DFT results

PET-OMAD-S (machine-learned potential) predicts that a neutral Cu vacancy (next to 3 Ag and 9 Cu) in Ag4Cu3 (space group R-3m) (28-atom cell, Cu-rich) has a formation energy of 1.03 eV.

PBEsol predicts that a neutral missing phosphorus atom in Be2MgP2 (space group P-3m1) (45-atom cell, chemical potentials of the pure elements) has a formation energy of 3.62 eV.

HSE06 gives a neutral palladium antisite on the nickel site (site 2 of 2) in Ni3PdB2 (space group Fmm2) (36-atom cell, chemical potentials of the pure elements) (remark: doubtful: it includes the strain energy of another functional's geometry) a formation energy of 0.36 eV.

r2SCAN gives a neutral nickel antisite on the tantalum site (site 2 of 2) in NiTa3S6 (space group P6322) (40-atom cell, chemical potentials of the pure elements) a formation energy of 4.00 eV.

HSE06 predicts that a neutral germanium interstitial in SnGe2Si2 (space group Imm2) (30-atom cell, chemical potentials of the pure elements) (remark: doubtful: it includes the strain energy of another functional's geometry) has a formation energy of 3.65 eV.

MACE-MPA-0 (machine-learned potential) predicts that a neutral missing zirconium atom (site 1 of 2) in TaZr3N4 (space group R-3m) (32-atom cell, chemical potentials of the pure elements) has a formation energy of 2.93 eV.

r2SCAN gives a neutral zirconium antisite on the iridium site in IrZr3N (space group Cmcm) (30-atom cell, chemical potentials of the pure elements) a formation energy of 3.23 eV.

MACE-MPA-0 (machine-learned potential) gives a neutral missing oxygen atom (site 4 of 10) in CuLi6B4O10 (space group P1) (42-atom cell, chemical potentials of the pure elements) a formation energy of 4.66 eV.

PBEsol gives a neutral scandium antisite on the silver site in AgAuPd2Sc4 (space group R-3m) (32-atom cell, chemical potentials of the pure elements) a formation energy of 1.26 eV.

HSE06 gives a neutral lanthanum antisite on the magnesium site (14-fold site) in AgLa4Mg3 (space group P4/mmm) (32-atom cell, chemical potentials of the pure elements) (remark: doubtful: it includes the strain energy of another functional's geometry) a formation energy of 0.82 eV.

HSE06 predicts that a neutral In vacancy (site 1 of 2) in In2AlBSb4 (space group P1) (32-atom cell, from the pure elements) (remark: doubtful: it includes the strain energy of another functional's geometry) has a formation energy of 1.86 eV.

WC gives a neutral Au vacancy in Nb2AuC (space group R-3m) (28-atom cell, from the pure elements) (remark: doubtful: it includes the strain energy of another functional's geometry) a formation energy of 2.43 eV.